{"compound": "SmPtAl", "space_group": "Pnma, orthorhombic", "method": "r2SCAN meta-GGA", "imaginary part of the dielectric constant due to interband transitions at 0.5 eV": 53, "imaginary part of the dielectric constant due to interband transitions at 0.75 eV": 52, "imaginary part of the dielectric constant due to interband transitions at 1 eV": 45, "imaginary part of the dielectric constant due to interband transitions at 1.25 eV": 36, "imaginary part of the dielectric constant due to interband transitions at 1.5 eV": 26, "imaginary part of the dielectric constant due to interband transitions at 2 eV": 14}
{"compound": "CaMgZnGa", "space_group": "F-43m, cubic", "method": "r2SCAN meta-GGA", "imaginary part of the dielectric constant due to interband transitions at 3 eV": 7.0, "imaginary part of the dielectric constant due to interband transitions at 5 eV": 5.1}
{"compound": "NbRh3", "space_group": "P6_3/mmc, hexagonal", "method": "r2SCAN meta-GGA", "imaginary part of the dielectric constant due to interband transitions at 3 eV": 38, "imaginary part of the dielectric constant due to interband transitions at 5 eV": 10}
{"compound": "Li6CdIn", "space_group": "Amm2, orthorhombic", "method": "r2SCAN meta-GGA", "imaginary part of the dielectric constant due to interband transitions at 3 eV": 5.4, "imaginary part of the dielectric constant due to interband transitions at 5 eV": 3.0}
{"compound": "Pd5Ag2Sb", "space_group": "I4/mmm", "method": "r2SCAN meta-GGA", "imaginary part of the dielectric constant due to interband transitions at 0.5 eV": 48, "imaginary part of the dielectric constant due to interband transitions at 0.75 eV": 41, "imaginary part of the dielectric constant due to interband transitions at 1 eV": 44, "imaginary part of the dielectric constant due to interband transitions at 1.25 eV": 45, "imaginary part of the dielectric constant due to interband transitions at 1.5 eV": 31, "imaginary part of the dielectric constant due to interband transitions at 2 eV": 19}
{"compound": "SrPd2GaAl", "space_group": "P4/nmm, tetragonal", "method": "r2SCAN meta-GGA", "imaginary part of the dielectric constant due to interband transitions at 0.5 eV": 90, "imaginary part of the dielectric constant due to interband transitions at 0.75 eV": 62, "imaginary part of the dielectric constant due to interband transitions at 1 eV": 39, "imaginary part of the dielectric constant due to interband transitions at 1.25 eV": 27, "imaginary part of the dielectric constant due to interband transitions at 1.5 eV": 19, "imaginary part of the dielectric constant due to interband transitions at 2 eV": 9.3}
{"compound": "RhPdGa", "space_group": "I4mm, tetragonal", "method": "r2SCAN meta-GGA", "imaginary part of the dielectric constant due to interband transitions at 3 eV": 11, "imaginary part of the dielectric constant due to interband transitions at 5 eV": 6.0}
{"compound": "Ca2NiIr3Si4", "space_group": "P-4m2, tetragonal", "method": "r2SCAN meta-GGA", "imaginary part of the dielectric constant due to interband transitions at 3 eV": 9.6, "imaginary part of the dielectric constant due to interband transitions at 5 eV": 4.7}
{"compound": "V6RhAs", "space_group": "Pm-3, cubic", "method": "r2SCAN meta-GGA", "imaginary part of the dielectric constant due to interband transitions at 3 eV": 20, "imaginary part of the dielectric constant due to interband transitions at 5 eV": 11}
{"compound": "Sc3Pt4", "space_group": "R-3, rhombohedral", "method": "r2SCAN meta-GGA", "imaginary part of the dielectric constant due to interband transitions at 3 eV": 13, "imaginary part of the dielectric constant due to interband transitions at 5 eV": 11}
{"compound": "AgCo4Se8", "space_group": "F-43m, cubic", "method": "r2SCAN meta-GGA", "imaginary part of the dielectric constant due to interband transitions at 3 eV": 8.7, "imaginary part of the dielectric constant due to interband transitions at 5 eV": 4.7}
{"compound": "Mg6AuBi2", "space_group": "P-62m, hexagonal", "method": "r2SCAN meta-GGA", "imaginary part of the dielectric constant due to interband transitions at 0.5 eV": 9.2, "imaginary part of the dielectric constant due to interband transitions at 0.75 eV": 7.8, "imaginary part of the dielectric constant due to interband transitions at 1 eV": 14, "imaginary part of the dielectric constant due to interband transitions at 1.25 eV": 28, "imaginary part of the dielectric constant due to interband transitions at 1.5 eV": 22, "imaginary part of the dielectric constant due to interband transitions at 2 eV": 32}
{"compound": "Sr2AuSi2", "space_group": "C2/m, monoclinic", "method": "r2SCAN meta-GGA", "imaginary part of the dielectric constant due to interband transitions at 0.5 eV": 17, "imaginary part of the dielectric constant due to interband transitions at 0.75 eV": 13, "imaginary part of the dielectric constant due to interband transitions at 1 eV": 17, "imaginary part of the dielectric constant due to interband transitions at 1.25 eV": 13, "imaginary part of the dielectric constant due to interband transitions at 1.5 eV": 12, "imaginary part of the dielectric constant due to interband transitions at 2 eV": 12}
{"compound": "Pd4Ag3Bi2", "space_group": "P-3m1", "method": "r2SCAN meta-GGA", "imaginary part of the dielectric constant due to interband transitions at 0.5 eV": 78, "imaginary part of the dielectric constant due to interband transitions at 0.75 eV": 40, "imaginary part of the dielectric constant due to interband transitions at 1 eV": 24, "imaginary part of the dielectric constant due to interband transitions at 1.25 eV": 16, "imaginary part of the dielectric constant due to interband transitions at 1.5 eV": 14, "imaginary part of the dielectric constant due to interband transitions at 2 eV": 16}
{"compound": "Y3PdSn3Ge2", "space_group": "P-62m", "method": "r2SCAN meta-GGA", "imaginary part of the dielectric constant due to interband transitions at 0.5 eV": 104, "imaginary part of the dielectric constant due to interband transitions at 0.75 eV": 42, "imaginary part of the dielectric constant due to interband transitions at 1 eV": 32, "imaginary part of the dielectric constant due to interband transitions at 1.25 eV": 20, "imaginary part of the dielectric constant due to interband transitions at 1.5 eV": 23, "imaginary part of the dielectric constant due to interband transitions at 2 eV": 23}
{"compound": "Y6Zn2Bi", "space_group": "Immm, orthorhombic", "method": "r2SCAN meta-GGA", "imaginary part of the dielectric constant due to interband transitions at 3 eV": 9.9, "imaginary part of the dielectric constant due to interband transitions at 5 eV": 6.1}
{"compound": "Ta5WAs2", "space_group": "Immm, orthorhombic", "method": "r2SCAN meta-GGA", "imaginary part of the dielectric constant due to interband transitions at 3 eV": 17, "imaginary part of the dielectric constant due to interband transitions at 5 eV": 14}
{"compound": "Y4SiTeSe2", "space_group": "P2/m", "method": "r2SCAN+rVV10", "imaginary part of the dielectric constant due to interband transitions at 0.5 eV": 10, "imaginary part of the dielectric constant due to interband transitions at 0.75 eV": 5.9, "imaginary part of the dielectric constant due to interband transitions at 1 eV": 6.5, "imaginary part of the dielectric constant due to interband transitions at 1.25 eV": 6.8, "imaginary part of the dielectric constant due to interband transitions at 1.5 eV": 5.9, "imaginary part of the dielectric constant due to interband transitions at 2 eV": 7.5}
{"compound": "ZrIrIn", "space_group": "P-62m, hexagonal", "method": "r2SCAN meta-GGA", "imaginary part of the dielectric constant due to interband transitions at 0.5 eV": 33, "imaginary part of the dielectric constant due to interband transitions at 0.75 eV": 39, "imaginary part of the dielectric constant due to interband transitions at 1 eV": 27, "imaginary part of the dielectric constant due to interband transitions at 1.25 eV": 15, "imaginary part of the dielectric constant due to interband transitions at 1.5 eV": 11, "imaginary part of the dielectric constant due to interband transitions at 2 eV": 22}
{"compound": "Zn6Ga5Al", "space_group": "C2/m, monoclinic", "method": "r2SCAN meta-GGA", "imaginary part of the dielectric constant due to interband transitions at 3 eV": 13, "imaginary part of the dielectric constant due to interband transitions at 5 eV": 1.8}
{"compound": "FeNiRh", "space_group": "I4mm, tetragonal", "method": "r2SCAN meta-GGA", "imaginary part of the dielectric constant due to interband transitions at 0.5 eV": 34, "imaginary part of the dielectric constant due to interband transitions at 0.75 eV": 32, "imaginary part of the dielectric constant due to interband transitions at 1 eV": 42, "imaginary part of the dielectric constant due to interband transitions at 1.25 eV": 39, "imaginary part of the dielectric constant due to interband transitions at 1.5 eV": 39, "imaginary part of the dielectric constant due to interband transitions at 2 eV": 27}
{"compound": "TbAl", "space_group": "Pbcm", "method": "r2SCAN meta-GGA", "imaginary part of the dielectric constant due to interband transitions at 0.5 eV": 66, "imaginary part of the dielectric constant due to interband transitions at 0.75 eV": 48, "imaginary part of the dielectric constant due to interband transitions at 1 eV": 43, "imaginary part of the dielectric constant due to interband transitions at 1.25 eV": 32, "imaginary part of the dielectric constant due to interband transitions at 1.5 eV": 30, "imaginary part of the dielectric constant due to interband transitions at 2 eV": 20}
{"compound": "PrAuBi2", "space_group": "P4/nmm, tetragonal", "method": "r2SCAN+rVV10", "imaginary part of the dielectric constant due to interband transitions at 3 eV": 14, "imaginary part of the dielectric constant due to interband transitions at 5 eV": 6.1}
{"compound": "Ba2PdAu6Si", "space_group": "R-3m, rhombohedral", "method": "r2SCAN meta-GGA", "imaginary part of the dielectric constant due to interband transitions at 0.5 eV": 47, "imaginary part of the dielectric constant due to interband transitions at 0.75 eV": 27, "imaginary part of the dielectric constant due to interband transitions at 1 eV": 22, "imaginary part of the dielectric constant due to interband transitions at 1.25 eV": 22, "imaginary part of the dielectric constant due to interband transitions at 1.5 eV": 19, "imaginary part of the dielectric constant due to interband transitions at 2 eV": 14}
{"compound": "Hf5Ir6Zn", "space_group": "Immm, orthorhombic", "method": "r2SCAN meta-GGA", "imaginary part of the dielectric constant due to interband transitions at 0.5 eV": 25, "imaginary part of the dielectric constant due to interband transitions at 0.75 eV": 22, "imaginary part of the dielectric constant due to interband transitions at 1 eV": 24, "imaginary part of the dielectric constant due to interband transitions at 1.25 eV": 22, "imaginary part of the dielectric constant due to interband transitions at 1.5 eV": 22, "imaginary part of the dielectric constant due to interband transitions at 2 eV": 19}
{"compound": "Hf6WZn5", "space_group": "Cmmm, orthorhombic", "method": "r2SCAN meta-GGA", "imaginary part of the dielectric constant due to interband transitions at 0.5 eV": 29, "imaginary part of the dielectric constant due to interband transitions at 0.75 eV": 19, "imaginary part of the dielectric constant due to interband transitions at 1 eV": 19, "imaginary part of the dielectric constant due to interband transitions at 1.25 eV": 24, "imaginary part of the dielectric constant due to interband transitions at 1.5 eV": 28, "imaginary part of the dielectric constant due to interband transitions at 2 eV": 24}
{"compound": "MgCuIn4", "space_group": "I4/mcm", "method": "r2SCAN meta-GGA", "imaginary part of the dielectric constant due to interband transitions at 3 eV": 8.1, "imaginary part of the dielectric constant due to interband transitions at 5 eV": 2.2}
{"compound": "Sr2CuZn5", "space_group": "Cmcm, orthorhombic", "method": "r2SCAN meta-GGA", "imaginary part of the dielectric constant due to interband transitions at 0.5 eV": 105, "imaginary part of the dielectric constant due to interband transitions at 0.75 eV": 76, "imaginary part of the dielectric constant due to interband transitions at 1 eV": 51, "imaginary part of the dielectric constant due to interband transitions at 1.25 eV": 35, "imaginary part of the dielectric constant due to interband transitions at 1.5 eV": 23, "imaginary part of the dielectric constant due to interband transitions at 2 eV": 13}
{"compound": "Ba2Mg3GaSn4", "space_group": "P-4m2", "method": "r2SCAN meta-GGA", "imaginary part of the dielectric constant due to interband transitions at 0.5 eV": 27, "imaginary part of the dielectric constant due to interband transitions at 0.75 eV": 11, "imaginary part of the dielectric constant due to interband transitions at 1 eV": 11, "imaginary part of the dielectric constant due to interband transitions at 1.25 eV": 13, "imaginary part of the dielectric constant due to interband transitions at 1.5 eV": 17, "imaginary part of the dielectric constant due to interband transitions at 2 eV": 20}
{"compound": "Sc3ZnO", "space_group": "P63/m", "method": "r2SCAN meta-GGA", "imaginary part of the dielectric constant due to interband transitions at 3 eV": 9.0, "imaginary part of the dielectric constant due to interband transitions at 5 eV": 6.3}
{"compound": "Hg", "space_group": "Cmmm, orthorhombic", "method": "r2SCAN meta-GGA", "imaginary part of the dielectric constant due to interband transitions at 3 eV": 15, "imaginary part of the dielectric constant due to interband transitions at 5 eV": 1.9}
{"compound": "Ce2N2H", "space_group": "P-3m1, trigonal", "method": "r2SCAN meta-GGA", "imaginary part of the dielectric constant due to interband transitions at 3 eV": 8.9, "imaginary part of the dielectric constant due to interband transitions at 5 eV": 5.3}